Calculated properties

Q: What does WC give for 6H-carborundum (remark: doubtful: it includes the strain energy of another functional's geometry)?
A: The structural energy difference relative to the R3m form is -0.01 meV/atom.